PBEsol run on RuSrSi2, (010)-oriented film, about 8 Å thick (on the ordered crystal's own axes), with Os for the outermost Ru finished: calculated band gap = 0.00 eV